* initially bare Mo(110), then modified (added Cl: 7.2 per nm²), recoil ejection of MoCl2 from the surface, kick along the outward normal to the group MoCl2 as a whole with ligands that it shared with its neighbours, which has 10 Mo-Mo and 4 Cl-Mo bonds to the surface and whose Mo lies 1.90 Å below the highest atom, 0.84 nm² cell at 0 K, one trajectory after a recoil of 9.827 eV: r2SCAN molecular dynamics normal translational energy of MoCl<sub>2</sub> at t = 16.03 fs 8.30 eV, normal translational energy of MoCl<sub>2</sub> at t = 32.97 fs 6.12 eV, normal translational energy of MoCl<sub>2</sub> at t = 54.46 fs 4.31 eV, normal translational energy of MoCl<sub>2</sub> at t = 79.67 fs 3.07 eV, normal translational energy of MoCl<sub>2</sub> at t = 105.93 fs 2.12 eV, normal translational energy of MoCl<sub>2</sub> at t = 146.12 fs 1.17 eV